monoclinic SnGeCSi9 (space group No. 8); r²SCAN; heat of formation 0.23 eV per atom
rhombohedral Hf3S5Se (space group No. 146), sheet, 1 layer; r²SCAN (remark: doubtful: it includes the strain energy of another functional's geometry); heat of formation -1.77 eV per atom